Computed values

Crystal	Case	Theory	Length of the shortest adsorbate-to-surface P-Hf bond [Å]	Largest change in P-H bond length on adsorption [Å]
PH3 precursor or reactant on an unpassivated monoclinic HfO2(-111) surface	coverage 0.76 per nm², intact	r2SCAN+rVV10	2.83	-0.010